A nanosheet of CdSnSeTe (+2% in-plane biaxial strain) was studied in DFT-LDA, where its energy relative to the unstrained cell equals 3.647 meV/atom and its mean in-plane stress, positive in tension equals 0.846 N/m.
Rh7Ag (space group Fm-3m, No. 225) (under biaxial strain of +2.4% in the (001) plane, other dimensions fixed) was studied in PET-MAD-S 1.6 (machine-learned potential), where its energy relative to the unstrained cell equals 24.32 meV/atom and its mean in-plane stress, positive in tension equals 11.10 GPa.